Computed values

C (space group Fd-3m, #227), recoiling C atom, individual trajectory, 184-atom cell, T = 0 K, struck atom bound to 4 C atoms and given 32.6 eV of kinetic energy, directed about 3° from [100] and 52° from the direction of a bonding partner, C atom 3.5 Å forward along the recoil axis at a lateral offset of 0.2 Å by RPBE on r²SCAN geometries (remark: not checked against measurements) → maximum potential energy along the trajectory relative to the perfect crystal 28.58 eV
MgO (space group Fm-3m, #225), recoiling O atom, individual trajectory, 184-atom cell, T = 0 K, struck atom bound to 6 Mg atoms and given 67.5 eV of kinetic energy, directed about 3° from [111] and 53° from the direction of a bonding partner, Mg atom 3.6 Å forward along the recoil axis at a lateral offset of 0.2 Å by RPBE on r²SCAN geometries (remark: not checked against measurements) → maximum potential energy along the trajectory relative to the perfect crystal 47.27 eV
HfO2, recoiling Hf atom, monoclinic baddeleyite structure, axes a < b < c, β = 99°, bonded to 7 O, 192-atom cell at 0 K, kicked about 3° off [100], 33° from pointing at a bonded neighbour, on a line that passes 1.1 Å from the O atom 1.7 Å ahead, one trajectory after a recoil of 14.3 eV by r²SCAN molecular dynamics (remark: may be off, as a trajectory didn't conserve energy well) → E_pot(t = 92.04 fs) − E_pot(perfect crystal) 10.87 eV, E_pot(t = 137.04 fs) − E_pot(perfect crystal) 10.52 eV, E_pot(t = 208.29 fs) − E_pot(perfect crystal) 9.76 eV, E_pot(t = 309.53 fs) − E_pot(perfect crystal) 6.30 eV, E_pot(t = 463.28 fs) − E_pot(perfect crystal) 6.88 eV, E_pot(t = 695.77 fs) − E_pot(perfect crystal) 5.28 eV
GaAs (space group F-43m), recoiling As atom, bonded to 4 Ga, 144-atom cell at 0 K, kicked about 3° off [111], 68° from pointing at a bonded neighbour, on a line that passes 2.1 Å from the Ga atom 4.2 Å ahead, one trajectory after a recoil of 11.9 eV by r²SCAN molecular dynamics → E_pot(t = 7.1 fs) − E_pot(perfect crystal) 0.62 eV, E_pot(t = 9.18 fs) − E_pot(perfect crystal) 0.92 eV, E_pot(t = 13.44 fs) − E_pot(perfect crystal) 1.55 eV, E_pot(t = 17.84 fs) − E_pot(perfect crystal) 2.12 eV, E_pot(t = 27.03 fs) − E_pot(perfect crystal) 3.19 eV, E_pot(t = 39.6 fs) − E_pot(perfect crystal) 5.33 eV
ordered Si0.5Ge0.5 (space group F-43m, #216), recoiling Si atom, one 11.9 eV recoil event along [0.27 -0.77 1] in a 144-atom cell at 0 K, 4-fold coordinated by Ge, launched 48° from the vector to a bonded neighbour, initial line of flight passing 1.0 Å from the Si atom 3.8 Å ahead by r²SCAN molecular dynamics → E_pot(t = 3.75 fs) − E_pot(perfect crystal) 0.64 eV, E_pot(t = 5.03 fs) − E_pot(perfect crystal) 1.09 eV, E_pot(t = 7.67 fs) − E_pot(perfect crystal) 2.19 eV, E_pot(t = 11.95 fs) − E_pot(perfect crystal) 3.71 eV, E_pot(t = 16.59 fs) − E_pot(perfect crystal) 4.13 eV, E_pot(t = 24.68 fs) − E_pot(perfect crystal) 4.49 eV
SiC (space group P6_3mc, #186), recoiling Si atom, 4H stacking, struck atom on one of the non-equivalent sites with 4 C first neighbours, 0 K cell of 192 atoms, knock-on direction [0 1 -1 0.21], tilted 68° from the vector to a bonded neighbour, Si atom 2.6 Å ahead along the recoil line and 1.7 Å off it, individual trajectory with 24.8 eV initial kinetic energy by r²SCAN (remark: not checked against measurements) → maximum potential energy along the trajectory relative to the perfect crystal 21.67 eV
AlN (space group P6_3mc, #186), recoiling N atom, wurtzite phase, primary knock-on atom with 4 Al nearest neighbors, 192-atom simulation cell, T = 0 K, initial velocity along [0.19 0.81 -1 0.17], 14° from the vector to a nearest neighbor, aimed 0.4 Å wide of the Al atom 1.8 Å ahead, one 61.6 eV recoil event by RPBE on r²SCAN geometries (remark: not checked against measurements) → maximum potential energy along the trajectory relative to the perfect crystal 42.96 eV
SiO2, recoiling O atom, alpha-quartz lattice, 180-atom simulation box at 0 K, single 17.2 eV recoil event along [1 -0.75 -0.25 0.2] from a site 2-fold coordinated by Si, 66° off head-on with a bonded neighbor, O atom 3.0 Å along and 1.4 Å off the launch line by r²SCAN (remark: not checked against measurements; may be off, as a trajectory didn't conserve energy well) → maximum potential energy along the trajectory relative to the perfect crystal 13.97 eV
Si (space group Fd-3m, #227), recoiling Si atom, single 15.7 eV recoil along [-1 -0.32 -0.49] in a 144-atom cell at 0 K, 4-fold Si coordination, launched 54° from the vector to a bonded neighbour, initial line of flight passing 0.6 Å from the Si atom 4.5 Å ahead by RPBE on r²SCAN geometries (remark: not checked against measurements) → maximum potential energy along the trajectory relative to the perfect crystal 12.45 eV
Si3N4, recoiling N atom, β-Si3N4 type, PKA site: off 3-fold axes, CN = 3 (Si), cell: 182 atoms, 0 K, recoil angle to [10-10] ≈ 3°, to a PKA→neighbor bond vector = 74°, impact parameter b = 0.2 Å for N at 4.2 Å along the recoil direction, E_PKA = 20.6 eV, one trajectory by RPBE on r²SCAN geometries (remark: not checked against measurements) → maximum potential energy along the trajectory relative to the perfect crystal 16.50 eV
Al2O3, recoiling O atom, corundum structure, bonded to 4 Al, 190-atom cell at 0 K, kicked along [-0.23 1 -0.77 0.51], 55° from pointing at a bonded neighbour, on a line that passes 0.7 Å from the O atom 2.6 Å ahead, one trajectory after a recoil of 39.1 eV by PBEsol on r²SCAN geometries (remark: not checked against measurements) → maximum potential energy along the trajectory relative to the perfect crystal 27.55 eV
Si2N2O, recoiling O atom, sinoite lattice with c < b < a, 2-fold Si-coordinated site, cell size 200 atoms, temperature 0 K, [0.34 -0.12 -1] knock-on, 70° off the vector to a bonded neighbour, N atom 3.4 Å ahead with a lateral offset of 0.9 Å, one simulation with 10.9 eV transferred to the struck atom by RPBE on r²SCAN geometries (remark: not checked against measurements) → maximum potential energy along the trajectory relative to the perfect crystal 8.51 eV